Q: What does r2SCAN give for Ag_Cu (4-fold site) in yttrium copper gallium germanide (Y2Cu3GaGe4) (C222) (1 in every 9 substituted)?
A: The energy of substitution is 0.38 eV.

Task: estimate the r2SCAN result for a (110) slab of Sc-Pd-Au-Zn compound ScPdAuZn (F-43m) (9.0 Å slab).
Answer: mean distance to the closest neighbouring atom 2.638 angstrom, film thickness measured between the outermost atomic centers 7.780 angstrom and minimum distance between any two atoms 2.559 angstrom

Task: estimate the HSE06 result for ordered Sr0.5Ca0.5Mg3 (P4/mmm).
Answer: density of states N(E) averaged over approximately E_F ± 0.4 eV 0.458 states/eV per atom

Task: estimate the HLE16 result for Li_Zn in potassium zinc antimonide (KZnSb) (P-6m2) (1 in every 8 substituted).
Answer: calculated gap between the highest occupied and lowest unoccupied levels 0.000 eV

Q: What does r2SCAN give for the (010) surface of FeBi2HfO6 (P21/c) (9.0 Å film)?
A: The specific surface energy is 0.78 J m⁻².

Task: estimate the HSE06 result for Se substituting for O (site 4 of 4) in Ba3Sr4O7 (Immm) (1 in 14).
Answer: a-axis lattice constant 3.807 angstrom, lattice constant b 5.416 angstrom, c 27.15 angstrom, average of the 6 shortest interatomic distances from the doping site 2.987 angstrom and lattice volume change on a per-atom basis 5.832 %

Task: estimate the PBEsol result for V_S[0] (3-fold site) in a sheet of SnTiSSe3 (supercell of 36 atoms) (remark: doubtful).
Answer: workfunction 5.36 eV

Q: What does HISS give for Cu substituting for Ni in V2NiSi2 (C2/m) (1 in 6) (remark: doubtful: the cell isn't fully relaxed)?
A: The density of states N(E) averaged over approximately E_F ± 0.4 eV is 0.305 states/eV per atom.

Q: What does PBEsol give for a neutral Se vacancy (next to 1 Sn and 2 Ta) in a sheet of TaSn2Se6 (27-atom cell)?
A: The workfunction is 4.94 eV.

Q: What does PBEsol give for Na2HgF4 (C2/m)?
A: The ε_s is 6.9.

Q: What does r2SCAN give for a (010) slab of Y-In-Ga compound Y6In5Ga (Cmmm) (15.6 Å slab)?
A: The specific surface energy is 0.93 J m⁻².

Task: estimate the optB88-vdW result for a (11-20) slab of Ti-Nb-Mo compound TiNbMo (P3m1) (6.7 Å slab).
Answer: density of states N(E) averaged over approximately E_F ± 0.2 eV 1.353 states/eV per atom

Task: estimate the PET-OMAD-S (machine-learned potential) result for lanthanum zirconium silicide (LaZr7Si4) (Immm) (near configuration).
Answer: E(pair) − E(isolated defects) -0.391 eV

Q: What does PET-OMat-S (machine-learned potential) give for copper silver aluminum telluride (CuAgAl2Te4) (I-4)?
A: The shear modulus (VRH average) is 18.59 GPa, the aggregate Young's modulus Y (VRH) is 49.16 GPa, the ΔE_mix vs. I-42d CuAlTe2 and I-42d AgAlTe2 is 6.192 meV per atom, the ν (Hill average) is 0.323, the longitudinal acoustic velocity (polycrystalline average) is 3.713 km s⁻¹ and the v_t (polycrystal) is 1.901 km s⁻¹.

Task: estimate the vdW-DF3-opt2 result for V_Sn[0] (10-fold site) in Ni-Sn compound Ni3Sn4 (R-3m) (supercell of 28 atoms).
Answer: density of states N(E) averaged over approximately E_F ± 0.4 eV 0.463 states/eV per atom

Task: estimate the PBEsol result for a (001)-oriented film of Sc-Ti compound ScTi3 (thickness ≈ 9 Å, indexed as {0001} in the underlying hexagonal cell, Sn substituted for the outermost Sc).
Answer: density of states N(E) averaged over approximately E_F ± 0.2 eV 1.228 states/eV per atom, spin polarization near E_F 1.09 % and highest spin magnetic moment among all atomic sites 0.046 μB

Task: estimate the r2SCAN result for AgYSrSSe2 (Cmcm).
Answer: hole effective mass (harmonic mean over directions) 0.469 m0, shear modulus (VRH average) 28.31 GPa, aggregate Young's modulus Y (VRH) 72.22 GPa, ν (Hill average) 0.276, longitudinal acoustic velocity (polycrystalline average) 4.142 km s⁻¹ and v_t (polycrystal) 2.304 km s⁻¹

Q: What does r2SCAN+rVV10 give for the (101) surface of V3Fe2 (P4/mmm) (11.2 Å film) (remark: doubtful)?
A: The magnetic moment per atom is 0.50 Bohr magnetons per atom.

Task: estimate the r2SCAN result for P substituting for Te (next to 5 La and 1 Te) in La3NTe3 (C2/m) (16.7% P).
Answer: net spin magnetic moment per cell 1 μB and highest spin magnetic moment among all atomic sites 0.366 μB

Q: What does MS-B86bl give for the (110) surface of pyrite-type GeN2 (Pa-3) (8.3 Å film) (remark: doubtful: the cell isn't fully relaxed)?
A: The calculated energy gap is 0.00 eV.

Q: What does PBEsol give for a (110)-oriented film of Gd-Cu compound GdCu (~12 Å thick, outermost Cu replaced by Ag)?
A: The magnetic moment per atom is 3.58 Bohr magnetons per atom.

Task: estimate the HSE06 result for Cu_Pt (next to 12 Pt) in Mg-Pt compound MgPt7 (Fm-3m) (1 in every 28 substituted).
Answer: energy of substitution -0.19 eV

Task: estimate the PBEsol result for a (100) slab of Y-Pd compound Y3Pd2 (P4/mbm) (3.8 Å slab).
Answer: workfunction 3.21 eV

Task: estimate the r2SCAN result for Mg2GeO4 (Imma).
Answer: ΔE_f -2.52 eV/atom